[ωB97X-D3(BJ)] gaseous GaHMe2⁺, doublet, cation of: hydridodimethylgallium: Hirshfeld spin population per methyl ligand (minimum value) = 0.07, highest Hirshfeld spin population on one methyl ligand = 0.73
[ωB97X-D3(BJ)] gaseous AlHMe2⁺, doublet, cation of: hydridodimethylaluminium (DMAH): Hirshfeld spin population per methyl ligand (minimum value) = 0.09, highest Hirshfeld spin population on one methyl ligand = 0.73
[ωB97X-D3(BJ)] gaseous [(AlMe2Cl)2]⁺, doublet, cation of: chlorodimethylaluminium dimer: Hirshfeld spin population per methyl ligand (minimum value) = 0.00, highest Hirshfeld spin population on one methyl ligand = 0.72, Hirshfeld atomic spin population of each Cl = 0.02
[ωB97X-D3(BJ)] gaseous InHMe2⁺, doublet, cation of: hydridodimethylindium: Hirshfeld spin population per methyl ligand (minimum value) = 0.05, highest Hirshfeld spin population on one methyl ligand = 0.77
[ωB97X-D3(BJ)] gaseous HfCpMe3⁺, doublet, cation of: (cyclopentadienyl)trimethylhafnium: Hirshfeld spin population per methyl ligand (minimum value) = 0.01, highest Hirshfeld spin population on one methyl ligand = 0.81